Simulation summary

With r2SCAN+rVV10, we obtain for CsTlTe in P3m1 a cell volume per atom of 44 Å3/atom.